Computed values

| compound | symmetry | method | result |
|---|---|---|---|
| Ga4Mg2Sm | Immm | r²SCAN | room-temperature resistivity 25 μΩ cm |
| AgMg$_{2}$InS$_{4}$ | Cm | r²SCAN | heat of formation -1.1 eV per atom |